Computed values

BEEF-vdW gives B1 lanthanum monoarsenide a ΔH$_f$ of -1.56 eV/atom. In the lab, it shows a formation enthalpy of -73 kcal/mol (NaCl structure).
DFT (r2SCAN) predicts that Si$_2$B$_2$ON$_4$ [C2] has a ΔH$_f$ of -1.56 eV/atom.
DFT (r2SCAN) predicts that EuCO$_2$Cl [C2/m] has a ΔH$_f$ of -2.21 eV/atom.
HSEsol gives Mg3TeSe2 [Imm2] a ΔH$_f$ of -1.27 eV/atom.